Simulation summary

Task: estimate the BEEF-vdW result for B4AlP3As2 in Imm2.
Answer: formation energy -0.19 eV/atom

Task: estimate the LDA result for BeZn₂Hg₂Te₅ in P1 (remark: doubtful: it includes the strain energy of another functional's geometry).
Answer: formation energy -0.27 eV/atom